compound; symmetry; case; theory; DOS within ~0.4 eV of EF [states/eV per atom]
Nb2B3; #15; Ga replacing B (Ga_{B}) (site 1 of 3), 1-in-30 replacement; HSE12; 0.226